Simulation summary

When Li2SiSe3 (Cc, No. 9) is calculated with AM05, the theoretical band gap is 2.54 eV.